First-principles data

Al2SrBa2As4 [C2/m, monoclinic] by PET-OMat-S (machine-learned potential) => softest optical mode frequency at q = 0 (negative if unstable) 51.30 cm⁻¹